Crystal, Case, Theory, Remark, ∠(O–Hf–P)_max [°]
gaseous Hf(OMe)4(PH3)⁻, "doublet, anion of: tetramethoxo(phosphine)hafnium", ωB97X-D3(BJ), the ion is at best metastable, 139